[r2SCAN+rVV10] clean (010) face of orthorhombic NiSi (Pnma, shortest axis b), surface Si atom (bonded to 4 Ni and Si, and to Cl of the adsorbate; 0.1 Å above the adsorbate-free surface's top heavy atom) beside reacted HCl (split into Cl (on Si) and H (on Si)), coverage 0.89 per nm² (remark: the thin slab distorts; the surface is metastable, as it has a lower form; other products may be lower): minimum bond distance r_min(Si–Ni) = 2.26 Å, longest Si–Ni bond = 2.43 Å, r(Si-Si) = 2.49 Å, Si(surface)-Cl(adsorbate) bond distance = 2.09 Å